DFT results

Pbcm TlF(100) on P63mc GaN(11-20)
functional: r²SCAN+rVV10 with HSE06 band edges
valence band discontinuity ΔEv (positive if higher in TlF): -0.58 eV
conduction band discontinuity ΔEc (positive if higher in TlF): -0.29 eV

trigonal CdAs2O6(10-10) grown on tetragonal PtS(101)
functional: r²SCAN+rVV10
work of separation (WoS): 1.15 J m⁻²
shortest nearest-neighbor distance across the interface: 1.55 Å
interface dipole barrier: 1.64 eV

bilayer with HfSe2 on top of PtS2
functional: r²SCAN+rVV10 with HSE06 band edges
conduction band discontinuity ΔEc (positive if higher in HfSe2): -0.487 eV

Hf-for-Ni substitution at the NiSi/Si interface, NiSi(101) ∥ Si(111), 1.95×10¹⁴ per cm²
functional: HSE06
remark: another sort of site lies lower; a lone dopant may differ; an idealized interface; the same calculation in r2SCAN failed its lab check
segregation energy from bulk NiSi: -2.31 eV
n-type SBH modulation by the interfacial dopant, relative to the undoped contact: 0.11 eV

V(110) on top of YF3(111) (β-YF3 type)
functional: r²SCAN+rVV10
remark: this method failed a lab check: a work of adhesion's change between two substrates
interfacial cleavage energy: 1.12 J m⁻²
work of adhesion (lesser of the work of separation and twice the metal surface energy): 1.12 J m⁻²
contact angle: 128 degrees

Pm-3m SrTiO3(110), distorted by relaxation, on monolayer MoS2
functional: r²SCAN+rVV10
remark: this method missed its lab check
clamped-ion relative permittivity of the film in the thickness direction: 5.48

orthorhombic InPO4(001) grown on rhombohedral InF3(10-14)
functional: r²SCAN+rVV10
work of separation (WoS): 1.79 J m⁻²
shortest nearest-neighbor distance across the interface: 2.03 Å
interface dipole barrier: -0.84 eV

cubic ScS(100) grown on rhombohedral ZnGeO3(0001)
functional: r²SCAN+rVV10
shortest nearest-neighbor distance across the interface: 2.15 Å
interface dipole barrier: -0.58 eV

RuO2–H-terminated diamond(110) interface
functional: r²SCAN with HSE06 band edges
remark: this method failed its lab check
ΦBn: 5.02 eV
ΦBp: 0.27 eV

Al(001) on top of NiSi2(110) (fluorite type)
functional: r²SCAN+rVV10
remark: this method failed its lab check
interfacial cleavage energy: 2.07 J m⁻²
work of adhesion (lesser of the work of separation and twice the metal surface energy): 2.07 J m⁻²
contact angle: 43 degrees

TiAl2–O-terminated diamond(100) interface
functional: r2SCAN
interfacial energy: -3.33 J m⁻²

tetragonal Ag2ZnSnS4(001) on top of cubic SiGe(110)
functional: r²SCAN+rVV10 with HSE06 band edges
valence band discontinuity ΔEv (positive if higher in Ag2ZnSnS4): -0.29 eV
conduction band discontinuity ΔEc (positive if higher in Ag2ZnSnS4): 0.03 eV

hexagonal NbN(10-10) grown on orthorhombic MgTe2O5(010)
functional: r²SCAN+rVV10
remark: this method failed a lab check: work of separation
work of separation (WoS): 0.63 J m⁻²

NiSi2 on CdS(10-10)
functional: r2SCAN
interfacial energy: 0.97 J m⁻²

Cd(0001) on top of Ta3N5(011) (pseudobrookite type)
functional: r²SCAN+rVV10
equilibrium interfacial distance d0: 1.66 Å

La3Sn7–Ge(111) interface
functional: r2SCAN
interfacial energy: 0.04 J m⁻²